First-principles data

When an O atom (bonded to 2 Si at 1.61 to 1.62 Å with an angle of 133°; 2.2 Å from the defect's centre; 5.2 Å into the amorphous SiO2 from the interface) at an O vacancy (charge 0; 3.9 Å into the amorphous SiO2 from the interface) in a stack of atomistic model 2 of SiO₂ on the (001) surface of silicon is calculated with hybrid DFT (HSE06) (remark: one small model of the interface), the q_O (IAO, ground state) is -0.93 e.
When an O atom (bonded to 1 H at 0.97 Å, 1 Zn at 2.21 Å and 2 In at 2.25 to 2.27 Å; bonded to the added H; 1.8 Å into the amorphous InGaZnO4 from the interface) at an O vacancy with added H (charge +2; spin moment 1 μB; 1.4 Å into the amorphous InGaZnO4 from the interface) in a stack of bilayer of a-SiO₂ on top of a-InGaZnO₄ is calculated with hybrid DFT (HSE06) (remark: one small model of the interface; includes a wider rearrangement of the stack; atoms move off their sites; the passivant doesn't stay bonded at the defect), the q_O (IAO, ground state) is -0.83 e.
We ran hybrid DFT (HSE06) on an O atom (bonded to 1 Si at 1.61 Å and 1 Hf at 2.01 Å with an angle of 141°; 0.1 Å into the amorphous SiO2 from the SiO2/HfO2 interface nearest the channel's lower face) in a stack of HfO2/SiO2 on Si0.75Ge0.25(001) strained to Si (remark: one small model of the interface; the alloy is an ordered stand-in) and found that its q_O (IAO, ground state) is -0.88 e.
We ran hybrid DFT (HSE06) on an O atom (bonded to 1 Hf at 1.98 Å and 2 In at 2.10 to 2.21 Å; 0.4 Å into the InP from the interface) in a stack of HfO₂/In-terminated InP(001) (remark: one small model of the interface) and found that its q_O (IAO, ground state) is -0.82 e.
When an O atom (bonded to 1 H at 0.97 Å and 2 Si at 1.73 to 1.89 Å; bonded to the added H; 0.9 Å into the amorphous SiO2 from the interface) at interstitial H (charge +1; 1.4 Å into the amorphous SiO2 from the interface) in a stack of film of SiO₂ on (001) Si₀.₇₅Ge₀.₂₅ fully strained to Si is calculated with hybrid DFT (HSE06) (remark: one small model of the interface; the alloy is an ordered stand-in), the q_O (IAO, ground state) is -0.73 e.
When an O atom (bonded to 1 Zn at 2.05 Å and 3 In at 2.05 to 2.13 Å; 3.8 Å into the amorphous In3GaZn2O8 from the interface) in a stack of bilayer of a-HfO₂ on top of a-In₃GaZn₂O₈ is calculated with hybrid DFT (HSE06) (remark: one small model of the interface), the q_O (IAO, ground state) is -0.95 e.
When an O atom (bonded to 1 H at 1.04 Å, 1 C at 1.53 Å and 1 Si at 1.79 Å; bonded to the added H; 0.3 Å into the amorphous SiO2 from the interface) at interstitial H (charge +1; 0.5 Å into the amorphous SiO2 from the interface) in a stack of 4H-SiC(11̄00) with an overlayer of SiO₂ is calculated with hybrid DFT (HSE06) (remark: one small model of the interface), the q_O (IAO, ground state) is -0.52 e.
When an O atom (bonded to 1 Sn at 2.11 Å and 2 In at 2.15 to 2.22 Å; bonded to the added Sn; 6.7 Å into the amorphous In3GaZn2O8 from the interface) at Sn on In's site with added H (charge +2; 7.1 Å into the amorphous In3GaZn2O8 from the interface) in a stack of bilayer of a-Al₂O₃ on top of a-In₃GaZn₂O₈ is calculated with hybrid DFT (HSE06) (remark: one small model of the interface), the q_O (IAO, ground state) is -0.83 e.
We ran hybrid DFT (HSE06) on an O atom (bonded to 2 Si at 1.62 to 1.63 Å with an angle of 124°; 1.7 Å into the amorphous SiO2 from the SiO2/Al2O3 interface nearest the channel's upper face) in a stack of Al₂O₃-on-SiO₂ dielectric stack on the (001) surface of silicon (remark: one small model of the interface) and found that its q_O (IAO, ground state) is -0.91 e.
When an O atom (bonded to 3 Hf at 2.03 to 2.19 Å; 4.9 Å from the defect's centre; 4.1 Å into the amorphous HfO2 from the interface) at an O vacancy (charge 0; 0.3 Å into the amorphous Al2O3 from the interface) in a stack of bilayer of a-HfO₂ on top of a-Al₂O₃ is calculated with hybrid DFT (HSE06) (remark: one small model of the interface), the q_O (IAO, ground state) is -0.76 e.
We ran hybrid DFT (HSE06) on an O atom (bonded to 1 H at 0.97 Å and 2 Hf at 2.23 to 2.25 Å; bonded to the added H; at the interface) at interstitial H (charge +1; 0.4 Å into the amorphous HfO2 from the interface) in a stack of bilayer of a-HfO₂ on top of a-InGaZnO₄ (remark: one small model of the interface; includes a wider rearrangement of the stack) and found that its q_O (IAO, ground state) is -0.78 e.
We ran hybrid DFT (HSE06) on an O atom (bonded to 3 Si at 1.82 to 1.83 Å; 5.0 Å from the defect's centre; 3.3 Å into the amorphous SiO2 from the interface) at an O vacancy (charge +2; 0.5 Å into the monoclinic HfO2 from the interface) in a stack of amorphous SiO₂ with a monoclinic HfO₂(001) overlayer (remark: one small model of the interface; atoms move off their sites) and found that its q_O (IAO, ground state) is -0.83 e.
We ran hybrid DFT (HSE06) on an O atom (bonded to 3 Al at 1.81 to 1.94 Å; 2.1 Å from the defect's centre; 4.7 Å into the amorphous Al2O3 from the interface at the Ga face (0001) of GaN) at an O vacancy (charge 0; 4.8 Å into the amorphous Al2O3 from the interface at the Ga face (0001) of GaN) in a stack of Al₂O₃/GaN(0001) (remark: one small model of the interface; the glass has partly ordered) and found that its q_O (IAO, ground state) is -0.90 e.
When an O atom (bonded to 1 H at 0.98 Å, 1 Si at 1.67 Å and 1 Al at 1.95 Å; bonded to the added H; 1.0 Å into the amorphous Al2O3 from the interface) at an O vacancy with added H (charge +3; 1.9 Å into the amorphous Al2O3 from the interface) in a stack of bilayer of a-Al₂O₃ on top of a-SiO₂ is calculated with hybrid DFT (HSE06) (remark: one small model of the interface; includes a wider rearrangement of the stack; atoms move off their sites; the passivant doesn't stay bonded at the defect), the q_O (IAO, ground state) is -0.74 e.
We ran hybrid DFT (HSE06) on an O atom (bonded to 1 Si at 1.60 Å and 2 Zr at 2.09 to 2.25 Å; 0.2 Å into the amorphous ZrO2 from the SiO2/ZrO2 interface nearest the channel's lower face) in a stack of ZrO2/SiO2 on Si(001) (remark: one small model of the interface) and found that its q_O (IAO, ground state) is -0.88 e.
When an O atom (bonded to 1 H at 0.96 Å and 1 Ge at 1.74 Å with an angle of 116°; 4.9 Å into the amorphous GeO2 from the interface) in a stack of GeO2 on Ge(001) is calculated with hybrid DFT (HSE06) (remark: one small model of the interface), the q_O (IAO, ground state) is -0.81 e.
We ran hybrid DFT (HSE06) on an O atom (bonded to 1 Si at 1.60 Å and 1 Hf at 1.96 Å with an angle of 146°; 0.7 Å into the amorphous HfO2 from the SiO2/HfO2 interface nearest the channel's lower face) in a stack of HfO2/SiO2 on Si(001) (model 2) (remark: one small model of the interface) and found that its q_O (IAO, ground state) is -0.87 e.
When an O atom (bonded to 2 Al at 1.76 to 1.78 Å with an angle of 126°; 1.0 Å into the amorphous Al2O3 from the interface) in a stack of amorphous Al₂O₃ on the (2̄01) surface of β-Ga₂O₃ is calculated with hybrid DFT (HSE06) (remark: one small model of the interface; the glass has partly ordered), the q_O (IAO, ground state) is -0.90 e.
When an O atom (bonded to 2 Hf at 2.10 to 2.33 Å and 2 Zr at 2.11 to 2.23 Å; 2.1 Å from the defect's centre; 3.0 Å into the orthorhombic Hf0.5Zr0.5O2 from the interface) at interstitial H (charge -1; 3.4 Å into the orthorhombic Hf0.5Zr0.5O2 from the interface) in a stack of orthorhombic Hf0.5Zr0.5O2(100) on amorphous SiO2 is calculated with hybrid DFT (HSE06) (remark: one small model of the interface; the alloy is an ordered stand-in), the q_O (IAO, ground state) is -0.78 e.
We ran hybrid DFT (HSE06) on an O atom (bonded to 1 Al at 1.82 Å and 2 Ga at 1.84 to 1.89 Å; 0.3 Å into the amorphous InGaZnO4 from the interface) in a stack of amorphous Al2O3 on amorphous InGaZnO4 (remark: one small model of the interface) and found that its q_O (IAO, ground state) is -0.82 e.
We ran hybrid DFT (HSE06) on an O atom (bonded to 2 Al at 1.77 to 1.93 Å and 1 Zr at 2.15 Å; 2.4 Å from the defect's centre; 1.0 Å into the amorphous Al2O3 from the interface) at interstitial H (charge -1; 2.3 Å into the amorphous Al2O3 from the interface) in a stack of o-Hf₀.₅Zr₀.₅O₂(100)/a-Al₂O₃ heterostructure (remark: one small model of the interface; the alloy is an ordered stand-in; includes a wider rearrangement of the stack; atoms move off their sites) and found that its q_O (IAO, ground state) is -0.86 e.
We ran hybrid DFT (HSE06) on an O atom (bonded to 2 Al at 1.81 to 1.92 Å and 2 Zn at 1.99 to 2.08 Å; 3.0 Å from the defect's centre; 0.2 Å into the amorphous Al2O3 from the interface) at C on O's site with added H (charge -1; 1.6 Å into the amorphous InGaZn4O7 from the interface) in a stack of bilayer of a-Al₂O₃ on top of a-InGaZn₄O₇ (remark: one small model of the interface; a lower structure may be missing) and found that its q_O (IAO, ground state) is -1.06 e.
When an O atom (bonded to 2 Si at 1.61 to 1.69 Å with an angle of 117°; 3.0 Å from the defect's centre; 0.4 Å into the amorphous SiO2 from the interface) at a Ge dangling bond (backed by two Si and one Ge) (charge -1; 1.0 Å into the Si0.5Ge0.5 from the interface) in a stack of SiO2 on relaxed Si0.5Ge0.5(001) is calculated with hybrid DFT (HSE06) (remark: one small model of the interface; the alloy is an ordered stand-in), the q_O (IAO, ground state) is -0.90 e.
We ran HSE06 on HSE06+D3(BJ) geometries on an O atom (bonded to 3 Hf at 1.98 to 2.23 Å; 1.4 Å from the defect's centre; 4.5 Å into the amorphous HfO2 from the interface) at interstitial H (charge +1; 3.7 Å into the amorphous HfO2 from the interface) in a stack of a-HfO₂ on monolayer MoS₂ (remark: one small model of the interface) and found that its q_O (IAO, ground state) is -0.78 e.
We ran hybrid DFT (HSE06) on an O atom (bonded to 2 Si at 1.65 to 1.66 Å with an angle of 145°; 1.7 Å from the defect's centre; 0.1 Å into the Si from the Si/SiO2 interface at the channel's upper face) at a Si dangling bond (backed by two Si and one O) (charge 0; spin moment 1 μB; 0.6 Å into the Si from the Si/SiO2 interface at the channel's upper face) in a stack of Hf₀.₅Zr₀.₅O₂-on-SiO₂ dielectric stack on the (001) surface of silicon (remark: one small model of the interface) and found that its q_O (IAO, ground state) is -0.89 e.
We ran hybrid DFT (HSE06) on an O atom (bonded to 1 Zn at 1.99 Å and 2 Hf at 1.99 to 2.14 Å; at the interface) in a stack of bilayer of a-HfO₂ on top of a-InGa₃Zn₂O₈ (remark: one small model of the interface) and found that its q_O (IAO, ground state) is -0.92 e.
When an O atom (bonded to 2 Zn at 1.99 to 2.04 Å and 2 In at 2.22 to 2.29 Å; 6.0 Å into the amorphous InGaZn4O7 from the interface) in a stack of bilayer of a-HfO₂ on top of a-InGaZn₄O₇ is calculated with hybrid DFT (HSE06) (remark: one small model of the interface), the q_O (IAO, ground state) is -1.12 e.
We ran hybrid DFT (HSE06) on an O atom (bonded to 4 Zr at 2.16 to 2.34 Å; 2.4 Å into the monoclinic ZrO2 from the interface) in a stack of amorphous SiO₂ with a monoclinic ZrO₂(001) overlayer (remark: one small model of the interface) and found that its q_O (IAO, ground state) is -0.84 e.
When an O atom (bonded to 2 Al at 1.79 to 1.86 Å and 1 Zr at 2.06 Å; 2.9 Å from the defect's centre; 1.0 Å into the amorphous Al2O3 from the interface) at interstitial H (charge +1; at the interface) in a stack of bilayer of a-ZrO₂ on top of a-Al₂O₃ is calculated with hybrid DFT (HSE06) (remark: one small model of the interface), the q_O (IAO, ground state) is -0.86 e.
We ran hybrid DFT (HSE06) on an O atom (bonded to 3 Al at 1.78 to 1.93 Å; 2.6 Å into the amorphous Al2O3 from the interface) in a stack of Al₂O₃/As-terminated GaAs(001) (remark: one small model of the interface) and found that its q_O (IAO, ground state) is -0.90 e.
We ran hybrid DFT (HSE06) on an O atom (bonded to 3 Al at 1.72 to 1.89 Å; 1.2 Å into the amorphous Al2O3 from the interface) in a stack of Al2O3 on In0.5Ga0.5As(110) (remark: one small model of the interface; the alloy is an ordered stand-in) and found that its q_O (IAO, ground state) is -0.92 e.
When an O atom (bonded to 2 Si at 1.63 to 1.64 Å with an angle of 147°; 2.7 Å from the defect's centre; 2.7 Å into the amorphous Si4O5N2 from the interface) at a Si dangling bond (backed by three Si, a model of the Pb1 centre) with added OH (charge 0; 0.1 Å into the amorphous Si4O5N2 from the interface) in a stack of Si₄O₅N₂ layer on the (001) surface of silicon is calculated with hybrid DFT (HSE06) (remark: one small model of the interface), the q_O (IAO, ground state) is -0.90 e.